Compound & Space group & Case & Method & Remark & Result \\
\hline
V3Zr4N7 & R3m & - & DFT (r2SCAN) & - & cell length a 3.150 Å; unit cell dimension c 51.97 Å \\
IrFe2Ti & F-43m & Ag at the Ir position, substituted fraction x = 1/8 & DFT (r2SCAN) & doubtful & cell length a 5.998 Å; average of the 8 shortest interatomic distances from the doping site 2.636 Å; change in average atomic volume 0.630 % \\
epsilon-titanium monoxide & - & Pd at the Ti position (6-fold site), substituted fraction x = 1/18 & DFT (r2SCAN) & - & cell length a 5.006 Å; unit cell dimension c 2.898 Å; average of the 6 shortest interatomic distances from the doping site 2.304 Å; change in average atomic volume 2.202 % \\
Mn5Si3-type Y5Si3 & - & Hf at the Y position (8-fold site), substituted fraction x = 1/20 & DFT (r2SCAN) & - & cell length a 8.423 Å; unit cell dimension c 6.343 Å; average of the 8 shortest interatomic distances from the doping site 2.977 Å; change in average atomic volume -1.645 % \\
InZn2La & - & (001) slab, approximately 8 Å thick, indexed in the unit cell of the ordered structure & DFT-PBEsol & - & cell length a 4.266 Å; length of lattice vector b 5.275 Å; average nearest-neighbour interatomic distance 2.796 Å; thickness between the outermost atoms 5.252 Å \\
germanium(IV) sulfide & I-42d & W at the Ge position, substituted fraction x = 1/10 & DFT (r2SCAN) & - & cell length a 5.656 Å; unit cell dimension c 9.217 Å; average of the 4 shortest interatomic distances from the doping site 2.234 Å; change in average atomic volume 2.053 % \\
K2NiF4-type C2S & I4/mmm & Sr at the Ca position, substituted fraction x = 1/10 & DFT (r2SCAN) & - & cell length a 3.580 Å; unit cell dimension c 11.71 Å; average of the 9 shortest interatomic distances from the doping site 2.530 Å; change in average atomic volume 1.390 % \\
Cu2Au5 & C2/c & - & DFT (r2SCAN) & - & cell length a 12.82 Å; length of lattice vector b 4.771 Å; unit cell dimension c 7.333 Å; density ρ 16.50 g/cc; average nearest-neighbour interatomic distance 2.712 Å; angle between the a and c axes of the conventional cell 93.85 deg \\